Calculated properties

ordered W₀.₂₅Mo₀.₇₅S₂ (space group P-6m2), +1.12% shear, axes [1-100] and [0001] by rVV10 → total energy per atom referenced to zero strain 0.101 meV per atom, shear component of the stress tensor 0.155 GPa
MgCd₅S₆ (space group Cm), biaxially strained by -1.2% in the (010) plane by PBEsol → total energy per atom referenced to zero strain 1.932 meV per atom, avg. in-plane stress (+ = tension) -1.054 GPa
Cu₂CdSiSSe₃ (space group Cm), uniaxial strain ∥ [100]: +1.6%, transverse dimensions constant by PBEsol → total energy per atom referenced to zero strain 1.929 meV per atom, uniaxial normal stress (compression negative) 1.817 GPa
GaAlNP (space group P3m1), ε_[11-20] = -1.5%, uniaxial by r2SCAN → total energy per atom referenced to zero strain 1.773 meV per atom, uniaxial normal stress (compression negative) -2.662 GPa